Simulation summary

HfCo2ZnO6 (#33) by r2SCAN+U → formation enthalpy -2.0 eV per atom
ScMnMgO4 (#8) by r2SCAN+U (remark: the magnetic order is undecided) → maximum local magnetic moment 3.25 μ_B, net magnetization 0.20 T, energy gain of the FM state over the most stable alternative spin configuration -65 meV per magnetic atom
Ba2HF3 (#224) by DFT-r2SCAN → shear elastic modulus 25 GPa, Young's modulus of elasticity 64 GPa
NbSnBaN3 (#19) by DFT-r2SCAN → total magnetic moment per atom 0.0 μ_B/atom
Au5Ge3F (#189) by DFT-r2SCAN → atomic volume 17 A^3/atom
Cu3BiO4 (#11) by r2SCAN+rVV10 → maximum local magnetic moment 0.58 μ_B, net magnetization 0.00 T, energy gain of the FM state over the most stable alternative spin configuration -55 meV per magnetic atom
MnNbN (P4/nmm) by DFT-r2SCAN → theoretical density 7.66 g/cc, formation energy ΔE_cp relative to the most competing phases 85 meV/atom, energy of cohesion 5.62 eV per atom, density of states at the Fermi energy 0.47 per eV per atom
TiMg3ScSb4 (#143) by r2SCAN+rVV10 → theoretical density 4.58 g/cc, formation energy ΔE_cp relative to the most competing phases 58 meV/atom, energy of cohesion 3.46 eV per atom, density of states at the Fermi energy 0.16 per eV per atom
Al2SiO5 (C2/m) by DFT-r2SCAN → formation enthalpy -3.0 eV per atom [observed: Al2SiO5 (sillimanite, Pnma): formation enthalpy = -2589.1 kJ/mol (298 K)]
Cu3SF (P-62c) by r2SCAN+rVV10 → formation enthalpy -0.6 eV per atom
Zn2SnSiN4 (P21/c) by r2SCAN+rVV10 → total magnetic moment per atom 0.0 μ_B/atom
V7LiAs8 (#12), (11-1) face by DFT-r2SCAN → WF 4.6 eV
Gd2MoO5 (P2/m) by DFT-r2SCAN (remark: the magnetic order is undecided) → maximum local magnetic moment 6.87 μ_B, net magnetization 0.00 T, energy gain of the FM state over the most stable alternative spin configuration -3 meV per magnetic atom
Tm2Ge2O7 (Fd-3m), (110) surface by DFT-r2SCAN (remark: 4f levels left out) → ionization potential (IP) 6.2 eV
V2TiS7 (#2) by HSE06+D3 → formation enthalpy -1.1 eV per atom
AlCo3 (#123) by DFT-r2SCAN → maximum local magnetic moment 2.17 μ_B, net magnetization 1.27 T, absolute DOS spin polarization at E_F 59 %, energy gain of the FM state over the most stable alternative spin configuration 32 meV per magnetic atom
GaTaO2 (Cmcm) by DFT-r2SCAN → formation enthalpy -2.1 eV per atom
NiSrC (#2) by DFT-r2SCAN → total magnetic moment per atom 0.0 μ_B/atom
RuCuO5 (#18) by r2SCAN+rVV10 → total magnetic moment per atom 0.0 μ_B/atom
Al2Te2S (#166) by r2SCAN+rVV10 → total magnetic moment per atom 0.0 μ_B/atom
hyperkagome Ir3Na4O8 by DFT-r2SCAN → theoretical density 7.27 g/cc, formation energy ΔE_cp relative to the most competing phases 24 meV/atom, energy of cohesion 4.50 eV per atom
Ba2Sb2Te5 (#20) by DFT-r2SCAN → atomic volume 42 A^3/atom
HgBH4 (#136) by r2SCAN+rVV10 → theoretical density 5.03 g/cc, formation energy ΔE_cp relative to the most competing phases 146 meV/atom, energy of cohesion 2.62 eV per atom
RbLiN2O6 (#7), (010) face by DFT-r2SCAN → E_surf 0.2 J m⁻²